First-principles data

DFT (r2SCAN) gives the (101) CuAgAu<sub>2</sub> surface in #123 a surface energy of 1.12 J/m².
DD-RSH-CAM with spin-orbit coupling gives CuMg<sub>2</sub>GaSe<sub>4</sub> in #31 a theoretical energy gap of 3.06 eV.
DFT (r2SCAN) predicts that Sc8NiIn23 in P4/mmm has a magnetization M of 0.00 μ_B/atom.
hybrid DFT (HSE06) predicts that Ga5As3Te3 in Pmm2 has a theoretical E<sub>g</sub> (direct) of 0.36 eV.
G0W0 from r²SCAN gives AlSbO4 in Cmmm (start: r²SCAN) a G0W0-corrected r2SCAN minimum direct band gap of 4.70 eV and a G₀W₀/r²SCAN gap difference E<sub>g</sub>(direct) − E<sub>g</sub>(fundamental) of 0.00 eV.
the study of a defect (r²SCAN, against HSE06's band edges) gives Ni<sub>i</sub> in BaSn<sub>3</sub>O<sub>4</sub> in #190 a defect formation energy E<sub>f</sub> (E<sub>F</sub> at midgap, most favorable chemical potentials) of 2.00 eV and a nickel interstitial defect formation energy relative to the pure element, with the Fermi level at midgap of 1.58 eV.
hybrid DFT (HSE06) predicts that CaZnSi<sub>2</sub>P<sub>4</sub> in #82 has a magnetization M of 0.00 μ_B/atom.
DFT (r2SCAN) gives the (211) ScCo<sub>3</sub>C surface in #221 a surface energy of 2.50 J/m².
DFT (r2SCAN) predicts that Sm2Pd2In in P4/mbm has an enthalpy of formation of -0.91 eV per atom.
DFT (r2SCAN) gives the (301) Ca<sub>2</sub>InPN<sub>4</sub> surface in #82 (remark: may be polar) a surface energy of 1.45 J/m².
hybrid DFT (HSE06) predicts that wurtzite-stannite Ag<sub>2</sub>HgSnS<sub>4</sub> has a theoretical E<sub>g</sub> (direct) of 1.03 eV and a theoretical band gap with SOC of 1.02 eV. In the lab, Ag2HgSnS4 (Pmn21) shows a band gap of 1.32 eV (wurtzite-stannite).
DFT (r2SCAN) gives AgHf4N3 in R-3m a shear modulus G of 108 GPa and an elastic modulus of 275 GPa.